Calculated properties

VSbO2F6 (P-1) / r2SCAN+rVV10 shifted to the HSE06 gap / refractive index at 589 nm for light polarized at 35° to a: 1.72 / index of refraction at 43° to the b-axis for a wavelength of 589 nm: 1.76 / index of refraction at 50° to the b-axis for a wavelength of 589 nm: 1.85
C₁₆H₁₆N₂O₂S₂ (C2/c) / r2SCAN+rVV10 shifted to the HSE06 gap / refractive index nb at 589 nm: 1.76 / n (λ = 589 nm, E nearly ⊥ ab): 1.80 / refractive index at 589 nm for light polarized at 7° to a: 1.93
C15H13Cl4N3Zn (Imm2) / r2SCAN+rVV10 shifted to the HSE06 gap / na(589 nm): 1.57 / refractive index nb at 589 nm: 2.02 / nc(589 nm): 1.95
InPSe₂S₂ (C2) / r2SCAN+rVV10 shifted to the HSE06 gap / refractive index nb at 589 nm: 2.61 / refractive index n for 589 nm light polarised nearly normal to the b–c plane: 2.63 / n (λ = 589 nm, E at 9° to c): 2.70
Ba3CuSb2O9 (Cmc21) / r2SCAN shifted to the HSE06 gap / na(589 nm): 2.14 / refractive index nb at 589 nm: 2.17 / nc(589 nm): 2.13
Na₅CoO₂(CO₃) (P2) / r2SCAN+U shifted to the HSE06 gap / n (λ = 589 nm, E nearly ⊥ ab): 1.70 / refractive index at 589 nm for light polarized at 8° to a: 1.84 / refractive index nb at 589 nm: 1.92
potassium lead cerium bromide KPbCeBr₆ (P3̄1c) / r2SCAN+U shifted to the HSE06 gap / n⊥c (λ = 589 nm): 1.74 / nc(589 nm): 1.70
BiCdO2I (P21/m) / r2SCAN+rVV10 shifted to the HSE06 gap / refractive index nb at 589 nm: 2.34 / n (λ = 589 nm, E at 49° to c): 2.39 / refractive index at 589 nm for light polarized at 40° to a: 2.48
vanadium molybdenum telluride VMoTe₄ (P6̄m2) / r2SCAN+rVV10 shifted to the HSE06 gap / n⊥c (λ = 589 nm): 4.74 / nc(589 nm): 3.57
cesium strontium tin selenide Cs₄SrSn₃Se₉ (R3) / r2SCAN+rVV10 shifted to the HSE06 gap / n⊥c (λ = 589 nm): 2.48 / nc(589 nm): 2.42
lithium manganese nitride Li₇MnN₄ (P4₂/nmc) / r2SCAN shifted to the HSE06 gap / n⊥c (λ = 589 nm): 2.51 / nc(589 nm): 2.36
KAmHfZrO6 (Cm) / r2SCAN shifted to the HSE06 gap / refractive index at 589 nm for light polarized at 62° to a: 1.97 / refractive index nb at 589 nm: 1.98 / n (λ = 589 nm, E at 27° to c): 2.03